DFT results

## wurtzite gallium nitride (No. 186), point defect Ca_i, at the energy minimum of the migration path
hybrid DFT (HSE06) results
remark: not checked against measurements
lowest principal value of the elastic dipole tensor for q = +2, EF = E_VBM (positive = expansive): 17.5 eV
intermediate principal double-force moment of the defect (elastic dipole, positive = expansive), charge +2, Fermi level at the top of the valence band: 27.7 eV
most positive principal value of the elastic dipole tensor for charge state +2, Fermi level pinned at the VBM (positive for an expansive defect): 27.7 eV

## beta-silicon nitride, P_Si–H_i pair, minimum-energy configuration at every charge state
DD-r2SCAN results
remark: the pair may not be bound; not checked against measurements
lowest principal value of the elastic dipole tensor for q = +2, EF = E_VBM (positive = expansive): -4.2 eV
intermediate principal double-force moment of the defect (elastic dipole, positive = expansive), charge +2, Fermi level at the top of the valence band: -0.6 eV
most positive principal value of the elastic dipole tensor for charge state +2, Fermi level pinned at the VBM (positive for an expansive defect): 1.2 eV

## alpha-alumina (No. 167), point defect Li_Al, minimum-energy configuration at every charge state
hybrid DFT (HSE06) results
remark: the supercell may bias an open shell's anisotropy; not checked against measurements
lowest principal value of the elastic dipole tensor for q = -1, EF = E_VBM (positive = expansive): 0.5 eV
intermediate principal double-force moment of the defect (elastic dipole, positive = expansive), charge -1, Fermi level at the top of the valence band: 9.4 eV
most positive principal value of the elastic dipole tensor for charge state -1, Fermi level pinned at the VBM (positive for an expansive defect): 10.2 eV

## Ta (Im-3m), Ni on Ta's site next to a vacancy of Ta, in the lowest form on its migration path
DFT-PBEsol results
remark: this method missed its lab check
lowest eigenvalue of the elastic dipole tensor (positive for lattice expansion): -20.0 eV
second-largest principal component of the elastic dipole tensor (positive if the defect expands the lattice): -20.0 eV
elastic dipole tensor, max. principal value (> 0 for expansion): -19.1 eV

## β-Ga2O3 (C2/m), C on O's site next to interstitial H, in its lowest form at each charge
DFT (r2SCAN) results
remark: not checked against measurements
lowest principal value of the elastic dipole tensor for q = -1, EF = E_VBM (positive = expansive): 8.7 eV
intermediate principal double-force moment of the defect (elastic dipole, positive = expansive), charge -1, Fermi level at the top of the valence band: 9.3 eV
most positive principal value of the elastic dipole tensor for charge state -1, Fermi level pinned at the VBM (positive for an expansive defect): 11.2 eV

## baddeleyite-type hafnium oxide, W_Hf–O_i pair, minimum-energy configuration at every charge state
DD-r2SCAN results
remark: not checked against measurements
P_min (q = 0), lowest principal value of the elastic dipole tensor Pij (P > 0 for expansion): -12.6 eV
intermediate principal elastic dipole component, charge 0 (sign convention: positive = expansive): -6.5 eV
largest principal value of the elastic dipole tensor in charge state 0 (positive for lattice expansion): 3.1 eV

## HfSiO4 (I41/amd), Cl on O's site next to a vacancy of O, in the lowest form on its migration path
hybrid DFT (HSE06) results
remark: a rival form or path lies close; not checked against measurements
lowest principal value of the elastic dipole tensor for q = +3, EF = E_VBM (positive = expansive): 4.8 eV
intermediate principal double-force moment of the defect (elastic dipole, positive = expansive), charge +3, Fermi level at the top of the valence band: 16.8 eV
most positive principal value of the elastic dipole tensor for charge state +3, Fermi level pinned at the VBM (positive for an expansive defect): 22.9 eV

## monoclinic zirconia (No. 14), Al_Zr–F_O pair, minimum-energy configuration at every charge state
DFT (r2SCAN) results
remark: not checked against measurements
P_min (q = 0), lowest principal value of the elastic dipole tensor Pij (P > 0 for expansion): -11.1 eV
intermediate principal elastic dipole component, charge 0 (sign convention: positive = expansive): -5.1 eV
largest principal value of the elastic dipole tensor in charge state 0 (positive for lattice expansion): 0.9 eV

## 4H-silicon carbide, C_Si–O_C pair, minimum-energy configuration at every charge state
DFT (r2SCAN) results
remark: not checked against measurements
lowest principal value of the elastic dipole tensor for q = +2, EF = E_VBM (positive = expansive): -25.5 eV
intermediate principal double-force moment of the defect (elastic dipole, positive = expansive), charge +2, Fermi level at the top of the valence band: -15.0 eV
most positive principal value of the elastic dipole tensor for charge state +2, Fermi level pinned at the VBM (positive for an expansive defect): 4.9 eV

## fluorite-type cobalt disilicide, point defect W_Co
RPBE results
remark: not checked against measurements
lowest eigenvalue of the elastic dipole tensor (positive for lattice expansion): 3.9 eV
second-largest principal component of the elastic dipole tensor (positive if the defect expands the lattice): 15.5 eV
elastic dipole tensor, max. principal value (> 0 for expansion): 15.5 eV

## cubic diamond (carbon), point defect Cu_C, minimum-energy configuration at every charge state
DD-r2SCAN results
lowest principal value of the elastic dipole tensor for q = -2, EF = E_VBM (positive = expansive): 19.9 eV
intermediate principal double-force moment of the defect (elastic dipole, positive = expansive), charge -2, Fermi level at the top of the valence band: 32.8 eV
most positive principal value of the elastic dipole tensor for charge state -2, Fermi level pinned at the VBM (positive for an expansive defect): 32.8 eV

## θ-copper dialuminide (No. 140), point defect Mo_Cu
DFT-PBEsol results
remark: not checked against measurements
lowest eigenvalue of the elastic dipole tensor (positive for lattice expansion): 5.5 eV
second-largest principal component of the elastic dipole tensor (positive if the defect expands the lattice): 6.3 eV
elastic dipole tensor, max. principal value (> 0 for expansion): 6.3 eV

## alpha-germanium, point defect O_i, minimum-energy configuration at every charge state
hybrid DFT (HSE06) results
P_min (q = 0), lowest principal value of the elastic dipole tensor Pij (P > 0 for expansion): 2.5 eV
intermediate principal elastic dipole component, charge 0 (sign convention: positive = expansive): 2.6 eV
largest principal value of the elastic dipole tensor in charge state 0 (positive for lattice expansion): 13.8 eV

## IGZO (No. 10), V_In–H_i pair, chemically ordered cations, lowest-energy relaxed structure in each charge state
DFT (r2SCAN) results
remark: not checked against measurements
lowest principal value of the elastic dipole tensor for q = -2, EF = E_VBM (positive = expansive): -4.2 eV
intermediate principal double-force moment of the defect (elastic dipole, positive = expansive), charge -2, Fermi level at the top of the valence band: -0.1 eV
most positive principal value of the elastic dipole tensor for charge state -2, Fermi level pinned at the VBM (positive for an expansive defect): 1.3 eV

## bixbyite In2O3 (Ia-3), F on O's site next to Mg on In's site, in its lowest form at each charge
DD-r2SCAN results
remark: not checked against measurements
P_min (q = 0), lowest principal value of the elastic dipole tensor Pij (P > 0 for expansion): -4.8 eV
intermediate principal elastic dipole component, charge 0 (sign convention: positive = expansive): -3.8 eV
largest principal value of the elastic dipole tensor in charge state 0 (positive for lattice expansion): -3.0 eV

## alpha-quartz silica, As_Si–N_O pair, minimum-energy configuration at every charge state
hybrid DFT (HSE06) results
remark: the supercell may bias an open shell's anisotropy; not checked against measurements
lowest principal value of the elastic dipole tensor for q = +1, EF = E_VBM (positive = expansive): -2.5 eV
intermediate principal double-force moment of the defect (elastic dipole, positive = expansive), charge +1, Fermi level at the top of the valence band: -1.3 eV
most positive principal value of the elastic dipole tensor for charge state +1, Fermi level pinned at the VBM (positive for an expansive defect): 0.1 eV

## wurtzite AlN (P63mc), Tc on Al's site, in its lowest form at each charge
hybrid DFT (HSE06) results
remark: not checked against measurements
P_min (q = 0), lowest principal value of the elastic dipole tensor Pij (P > 0 for expansion): 0.8 eV
intermediate principal elastic dipole component, charge 0 (sign convention: positive = expansive): 8.2 eV
largest principal value of the elastic dipole tensor in charge state 0 (positive for lattice expansion): 8.2 eV

## cuprous oxide (No. 224), H_i–H_i pair, minimum-energy configuration at every charge state
DD-r2SCAN results
remark: the supercell may bias an open shell's anisotropy; not checked against measurements
lowest principal value of the elastic dipole tensor for q = +1, EF = E_VBM (positive = expansive): 9.1 eV
intermediate principal double-force moment of the defect (elastic dipole, positive = expansive), charge +1, Fermi level at the top of the valence band: 9.6 eV
most positive principal value of the elastic dipole tensor for charge state +1, Fermi level pinned at the VBM (positive for an expansive defect): 11.5 eV

## diamond cubic silicon (No. 227), point defect B_i, at the energy minimum of the migration path
DFT-PBEsol results
remark: a rival form or path lies close; the same calculation in r2SCAN missed its lab check
lowest principal value of the elastic dipole tensor for q = +1, EF = E_VBM (positive = expansive): -4.4 eV
intermediate principal double-force moment of the defect (elastic dipole, positive = expansive), charge +1, Fermi level at the top of the valence band: -1.7 eV
most positive principal value of the elastic dipole tensor for charge state +1, Fermi level pinned at the VBM (positive for an expansive defect): -1.7 eV

## cassiterite (tin dioxide), point defect Ga_Sn, minimum-energy configuration at every charge state
HSEsol results
remark: not checked against measurements
lowest principal value of the elastic dipole tensor for q = -1, EF = E_VBM (positive = expansive): -8.4 eV
intermediate principal double-force moment of the defect (elastic dipole, positive = expansive), charge -1, Fermi level at the top of the valence band: -5.7 eV
most positive principal value of the elastic dipole tensor for charge state -1, Fermi level pinned at the VBM (positive for an expansive defect): -3.9 eV

## periclase (magnesium oxide), B_Mg–V_Mg pair, minimum-energy configuration at every charge state
DD-r2SCAN results
remark: the supercell may bias an open shell's anisotropy; not checked against measurements
P_min (q = 0), lowest principal value of the elastic dipole tensor Pij (P > 0 for expansion): -2.8 eV
intermediate principal elastic dipole component, charge 0 (sign convention: positive = expansive): 0.0 eV
largest principal value of the elastic dipole tensor in charge state 0 (positive for lattice expansion): 7.4 eV

## WC-type tantalum nitride, point defect Sc_Ta
DFT (r2SCAN) results
remark: not checked against measurements
lowest eigenvalue of the elastic dipole tensor (positive for lattice expansion): -0.3 eV
second-largest principal component of the elastic dipole tensor (positive if the defect expands the lattice): 4.1 eV
elastic dipole tensor, max. principal value (> 0 for expansion): 4.1 eV

## hexagonal lanthanum oxide (No. 164), point defect Co_La, minimum-energy configuration at every charge state
DFT (r2SCAN) results
remark: the supercell may bias an open shell's anisotropy; not checked against measurements
P_min (q = 0), lowest principal value of the elastic dipole tensor Pij (P > 0 for expansion): -8.7 eV
intermediate principal elastic dipole component, charge 0 (sign convention: positive = expansive): -7.8 eV
largest principal value of the elastic dipole tensor in charge state 0 (positive for lattice expansion): 0.8 eV

## rutile germanium dioxide (No. 136), point defect V_Ge, minimum-energy configuration at every charge state
DFT (r2SCAN) results
remark: the same atoms are lower as another defect; a doubtful state; the supercell may bias an open shell's anisotropy; not checked against measurements
P_min (q = 0), lowest principal value of the elastic dipole tensor Pij (P > 0 for expansion): 5.4 eV
intermediate principal elastic dipole component, charge 0 (sign convention: positive = expansive): 6.6 eV
largest principal value of the elastic dipole tensor in charge state 0 (positive for lattice expansion): 22.8 eV

## ordered Hf0.5Zr0.5O2 (No. 7), point defect N_i, ordered phase of the alloy, minimum-energy defect configuration at each q
hybrid DFT (HSE06) results
remark: not checked against measurements
lowest principal value of the elastic dipole tensor for q = -1, EF = E_VBM (positive = expansive): 3.4 eV
intermediate principal double-force moment of the defect (elastic dipole, positive = expansive), charge -1, Fermi level at the top of the valence band: 5.1 eV
most positive principal value of the elastic dipole tensor for charge state -1, Fermi level pinned at the VBM (positive for an expansive defect): 11.9 eV